First-principles data

compound	symmetry	system	method	remark	result
bare monoclinic ZrO2(-111)	-	C atom (bonded to 3 H and C; one of 2 alike) of intact adsorbed acetone, coverage 0.75 per nm²	HSE06 ΔSCF on r2SCAN+rVV10 geometries	its lab check passed, but had no case like this; a bond of the surface opens	binding energy Eb of the carbon 1s level with respect to the vacuum level of the surface without adsorbates (calibrated to one measured line) 289.45 eV
hexagonal vanadium disilicide	No. 180	C40 structure, uniaxial tension along [2-1-10], all other stress components relaxed	r2SCAN	run without spin, though a magnetic state lies lower at the highest stress	ΔV/V0 at 15% tensile strain 11.6 %; ΔV/V0 at 17.5% tensile strain 13.4 %; ΔV/V0 at 20% tensile strain 15.1 %; ΔV/V0 at 22.5% tensile strain 16.8 %
hydrolysis of the Si–C bond in Si(OH)3-CH2SiH3 (a cluster model of SiC or SiCO) by water in aqueous solution	-	in neat water with 6 additional explicit waters, associative route	LC-ωPBE-D3(BJ)/SMD//B3LYP-D4	this method missed its lab check; the change with temperature is unreliable	log10 of the per-bond transition state theory rate in s⁻¹ at 80 °C in pure H2O -16.2; log10 of the per-bond transition state theory rate in s⁻¹ at 160 °C in pure H2O -12.8
AlH(acac)* → AlH* + acac* on Pt(111)	-	acac: acetylacetonate	harmonic transition-state theory on r2SCAN+rVV10//rev-vdW-DF2	the same calculation in rev-vdW-DF2 missed its lab check on barriers; DFT didn't follow the whole path	common logarithm of the rate constant of the back reaction in s⁻¹ per site, at 300 °C and unit coverages 11.5
amorphous Ga-Zn mixed oxide with a molar Ga-to-Zn ratio of 1:2	-	O atom (neighbours Ga at 1.80 Å (which has 4 O), Zn at 1.88 Å (4 O), Zn at 2.03 Å (5 O); 2.35 Å from the defect) at interstitial H (charge -1; as H on metal; nearest metals Ga at 1.6 Å, Zn at 1.7 Å, Zn at 2.8 Å, Ga at 3.1 Å and Zn at 3.4 Å)	r2SCAN	not checked against measurements; a learned potential made the glass; usually not the lowest form at this charge; includes a lasting rearrangement of the glass; without the cell's charged background, about 0.2 eV higher per unit of positive charge; with the core hole its sign may differ	initial-state ΔBE(O 1s) vs. the O mean in the defect-free film -0.59 eV; defect-induced initial-state shift in the O 1s binding energy of the same atom -0.84 eV
detachment of the dmap ligand from AlH2(dmap)* on Ni2Al3(10-11) (Al-terminated)	-	dmap: 1-dimethylamino-2-propoxide	rev-vdW-DF2	this method puts whole depositions too far uphill	reaction energy with each species adsorbed separately 0.15 eV
reaction Ni(CH2CHCH2)(Cp)* → Ni(CH2CHCH)(Cp)* + H* on Al/Ni-terminated NiAl(110) precovered with 12.8 Al per nm²	-	0.94 nm² surface supercell	RPBE//rev-vdW-DF2	the surface itself rearranges; the clean surface was searched harder than the layer; it binds differently on the clean surface	transition-state energy relative to that on the clean surface, both referenced to the gas phase -1.16 eV
amorphous In-Ga mixed oxide with a molar In-to-Ga ratio of 1:2	-	Ga atom (bonded to 6 O; 3.76 Å from the defect) at an O vacancy holding two H (charge 0; as two H on metals; the missing O was bonded to 2 In and 1 Ga; nearest metals Ga at 1.9 Å, Ga at 2.7 Å, In at 2.9 Å, Ga at 3.2 Å and In at 3.3 Å)	r2SCAN	not checked against measurements; a learned potential made the glass; with the core hole its sign may differ	initial-state ΔBE(Ga 1s) vs. the Ga mean in the defect-free film -0.31 eV; defect-induced initial-state shift in the Ga 1s binding energy of the same atom -0.18 eV
amorphous In-Zn oxide (In:Zn = 2:1)	-	O atom (bonded to 1 In and 2 Zn; 2.92 Å from the defect) at interstitial H (charge -1; as a hydroxyl; nearest metals Zn at 2.5 Å, Zn at 2.6 Å, Zn at 2.6 Å, In at 2.7 Å and In at 2.8 Å)	LAK on r2SCAN geometries	such values missed their lab check; a learned potential made the glass; it may ionize in a larger cell; metals trap two of the electrons, and in HSE06 such forms are almost never as stable as charge +1	¹⁷O NMR quadrupolar coupling parameter C_Q 5.49 MHz
diamond cubic Si	Fd-3m	As on Si's site next to interstitial N, net spin 1 μB at charge +1 and 0 μB at charge 0	r2SCAN	one charge is never the lowest (negative U); one charge would lose its carrier to a band; from an extrapolated curve; such values missed their lab check	Franck–Condon energy EFC in final charge state +1, from the ground-state geometry of initial charge state 0 0.24 eV; HR factor, q = +1, starting at the q = 0 geometry 13
monoclinic HfO2	P21/c	In on Hf's site next to Ti on Hf's site, charge 0, spin 1/2, about C1 symmetry, nucleus: Hf with 7 O at 2.03 to 2.24 Å, 3.94 Å from the atom with the most spin	HSE06	a lower, rearranged state exists	net spin within the atom's Voronoi cell -0.001 electrons; atomic d spin population ρd (PAW sphere) -0.001 electrons
ZnSe:I (F-43m, [I] = 1.4×10²¹ cm⁻³, 6.25% of the Se sublattice)	-	neutral dopants arranged periodically, fixed undoped r2SCAN cell, without spin-orbit interaction	HSE06 on r2SCAN geometries	this method missed its lab check	calculated doping-induced band gap change between the host-like band edges -0.052 eV